formula & space group & theory & enthalpy of formation [eV/atom] \\
\hline
Pu3Br3F5 & P-62m & r²SCAN+U & -3.2 \\
Li$_2$CaTa$_2$O$_7$ & I4/mmm & r²SCAN & -3.0 \\